First-principles data

Sc3TeS in P21/m / r2SCAN / elastic constant C46: -1.0 GPa
Sc8Ni2Ir in C2/m / r2SCAN / elastic shear modulus: 34.4 GPa / Young's modulus: 91.1 GPa / Poisson's ratio (μ): 0.32 / density ρ: 5.13 g/cm3 / incompressibility K: 86.5 GPa / universal anisotropy: 0.18
HfPt6Sb in P4/mmm / r2SCAN / average interband dielectric loss factor ε″ over the 800–2500 nm band: 22
Ru4RhPt in C2/m / r2SCAN / electric field gradient Vzz at Rh: -1.10 ×10²¹ V/m² / η of the EFG at Rh: 0.87